DFT results

With DFT-r2SCAN, we obtain for Zn substituting for Ti at the (131) twin boundary in C54 TiSi2 (substituting on the most compressed Ti site, one solute atom per 0.73 nm², with a the shortest axis and c the longest) (remark: not checked against measurements) a bulk-to-segregation-site energy difference for the solute, substitutional in bulk TiSi2 as reference (negative = exothermic segregation) of 0.26 eV.